First-principles data

Ge(100)-(2×1), with one H on each dimer atom versus amorphous Al2O3 with 7.2 OH per nm², initial uptake of SiH2Cl2 with no inhibitor, precursor at 10 Pa; transition-state theory on optB88-vdW//r2SCAN+rVV10 (no better than guessing on published processes) (remark: r2SCAN+rVV10 missed its lab check on sticking probabilities; first steps on ideal surfaces, not a film's selectivity; one patch of a glass that a learned potential made; the limits are for a further step that takes 1 s or no time; the slab has a lower form; this approach missed its lab check on selectivity; uptake on Al2O3 may be too high); lower limit of log10 of the uptake rate on H-terminated Ge over that on Al2O3 (400 °C): -12.6; lower limit of log10 of the uptake rate on H-terminated Ge over that on Al2O3 (500 °C): -11.2; lower limit of log10 of the uptake rate on H-terminated Ge over that on Al2O3 (600 °C): -9.9; upper limit of log10 of the uptake rate on H-terminated Ge over that on Al2O3 (400 °C): -10.0; upper limit of log10 of the uptake rate on H-terminated Ge over that on Al2O3 (500 °C): -8.9; upper limit of log10 of the uptake rate on H-terminated Ge over that on Al2O3 (600 °C): -7.9